{"compound": "Pb5S4Se", "space_group": "I4/m", "method": "SCAN+rVV10", "remark": "doubtful: it includes the strain energy of another functional's geometry", "formation energy per atom [eV atom⁻¹]": -0.61}
{"compound": "(101)-oriented AlCuSe2 surface", "space_group": "P42/m", "system": "12.5 Å film", "method": "r²SCAN", "VBM depth below vacuum [eV]": 5.88}
{"compound": "Ni2TaP2", "system": "thin film exposing the (11-20) face, about 15 Å thick (on the ordered crystal's own axes), with Co for the outermost Ni", "method": "vdW-DF-C09", "total magnetic moment per atom [μB per atom]": 0.04}
{"compound": "Zn3Cu2Sc2", "space_group": "C2/m", "system": "Al-on-Zn substitution (12-fold site), 1 in 12", "method": "PET-OMat-S (machine-learned potential)", "ΔE_sub [eV]": -0.22}